First-principles data

| Compound | Symmetry | Case | Functional | Remark | Result |
|---|---|---|---|---|---|
| monoclinic ZrO2 | #14 | Ti_{Zr}–Mg_{Zr} complex, -1 charge state, S = 1/2, symmetry close to C1 | DFT-HSE06 | this charge is never the stable one | total spin-up minus spin-down population of the Mg atoms 0.00 electrons; total spin-up minus spin-down population of the O atoms 1.03 electrons; total spin-up minus spin-down population of the Ti atoms 0.00 electrons; total spin-up minus spin-down population of the Zr atoms -0.03 electrons |
| Mg1 O1 | - | V_{Mg}–Sc_{Mg} complex, charge state 0, total spin 1/2, point group approx. Cs | DD-PBE0 on HSE06 geometries | HSE06, which gave the structure, may spread the hole too far | total spin-up minus spin-down population of the Mg atoms -0.01 electrons; total spin-up minus spin-down population of the O atoms 1.01 electrons; total spin-up minus spin-down population of the Sc atoms 0.00 electrons |